## Ir(111) slab with a p(2×2) array of O adatoms in threefold fcc positions (¼ monolayer), surface Ir atom (bonded to 9 Ir, and to O of the adsorbate; 1.2 Å below the adsorbate-free surface's top heavy atom) beside intact adsorbed acetic acid, coverage 0.98 per nm²
r²SCAN+rVV10 results
remark: at best metastable, as a reacted form is lower
minimum Ir–Ir bond length: 2.71 Å
length of the longest iridium–iridium bond: 2.74 Å
bond length between surface Ir and adsorbate O: 2.12 Å